{"formula": "Hf2 O13 Ta2 Zr2", "sg": "C2/m, #12", "xc": "hybrid DFT (HSE06)", "theoretical smallest valence-to-conduction band separation at the same k-point [eV]": 5.00}
{"formula": "Zn2P2O7 (zinc pyrophosphate)", "sg": "C2, #5", "measured": "Zn2P2O7 (α, C2/c): density 4.1 g/cm³ (directly measured density)", "xc": "hybrid DFT (HSE06)", "theoretical smallest valence-to-conduction band separation at the same k-point [eV]": 6.33, "theoretical density [g/cc]": 3.15, "E_compound − E_competing phases [meV/atom]": 31}
{"formula": "Hf2 In6 Li6 Ni8 Pb2 Ti1 Zr5", "sg": "Cm, #8", "xc": "hybrid DFT (HSE06)", "theoretical smallest valence-to-conduction band separation at the same k-point [eV]": 0.65, "theoretical density [g/cc]": 8.44, "E_compound − E_competing phases [meV/atom]": 43}
{"formula": "Al6MoO12", "sg": "R-3", "xc": "hybrid DFT (HSE06)", "theoretical smallest valence-to-conduction band separation at the same k-point [eV]": 3.70, "bandgap calculated with spin–orbit coupling (SOC) [eV]": 3.42, "theoretical density [g/cc]": 4.46, "E_compound − E_competing phases [meV/atom]": 79}
{"formula": "GeO2", "sg": "C2/m", "measured": "GeO2 (phase not stated): density 4.25 g/cm³; GeO2 (rutile, P42/mnm): band gap 4.68 eV", "xc": "hybrid DFT (HSE06)", "theoretical smallest valence-to-conduction band separation at the same k-point [eV]": 4.14, "theoretical density [g/cc]": 6.07, "E_compound − E_competing phases [meV/atom]": 25}
{"formula": "Li1 O2 Sb1", "sg": "P21/c, #14", "xc": "hybrid DFT (HSE06)", "theoretical smallest valence-to-conduction band separation at the same k-point [eV]": 3.90}
{"formula": "Rb5AlO4", "sg": "Pnma", "xc": "hybrid DFT (HSE06)", "theoretical smallest valence-to-conduction band separation at the same k-point [eV]": 2.83}
{"formula": "Al1 Li1 S4 Si1", "sg": "C2221, #20", "xc": "hybrid DFT (HSE06)", "theoretical smallest valence-to-conduction band separation at the same k-point [eV]": 3.58}